Simulation summary

Compound  Symmetry  Method  Result
Al2 Ga1 Ni2  P-3m1, No. 164  DFT-r2SCAN  single-crystal elastic constant C11 262 GPa; single-crystal elastic constant C12 100 GPa; single-crystal elastic constant C13 74.1 GPa; single-crystal elastic constant C33 305 GPa; single-crystal elastic constant C44 99.5 GPa; single-crystal elastic constant C14 -7.8 GPa
CsBrF4  C2/c  r2SCAN shifted to the HSE06 gap  E_onset (direct absorption, α = 1/μm) 5.59 eV; calculated offset of the absorption onset above the band gap 0.20 eV; E_onset (direct absorption, α = 10/μm) 6.73 eV; α at 589 nm (direct transitions only) 0.00 per μm; η_max of an ideal 0.5 μm thick solar cell (direct transitions only) 0.0 %
YTe2  Immm  r2SCAN+rVV10  real permittivity ε′ at 633 nm 4.0; optical dielectric constant (imaginary part, 633 nm) 3.3
ThB12H12  Cc  r2SCAN shifted to the HSE06 gap  index of refraction at 589 nm for light polarized 7° from the c-axis 1.39; n (λ = 589 nm, E nearly ⊥ bc) 1.61; b-axis refractive index at 589 nm 1.64
As3 Na1 O12 Sn2  R-3c, No. 167  DFT-r2SCAN  V/N 14.8 Å^3/atom
Eu1 N1 Ni2 Si2  I4/mmm, No. 139  DFT-r2SCAN  real permittivity ε′ at 633 nm -1.7; optical dielectric constant (imaginary part, 633 nm) 6.9
La4 Pt1 S7  C2/m, No. 12  DFT-r2SCAN  N(EF) with SOC 0.21 per eV per atom; cohesive energy with SOC 5.49 eV per atom
Rb2CrO3  C2/c  r2SCAN+U  average volume of rubidium atoms by Bader partitioning 23.7 Å³; average volume of chromium atoms by Bader partitioning 7.8 Å³; average volume of oxygen atoms by Bader partitioning 15.6 Å³